Computed values

formula, case, functional, remark, energy of mixing from CdGeBr6 and CdGeCl6 as such sheets [meV/atom]
CdGeBr4Cl2, sheet, optB88-vdW, doubtful: it includes the strain energy of another functional's geometry, 0.990